Calculated properties

| Compound | Theory | Remark | Lattice constant a [Å] | Lattice constant c [Å] | experiment |
|---|---|---|---|---|---|
| hexagonal Laves phase YOs2 | RPBE | the lattice has imaginary phonons at 295 K in one or more functionals | 5.3419 | 8.929 | a = 5.303, c = 8.786 Å (MgZn2 type) |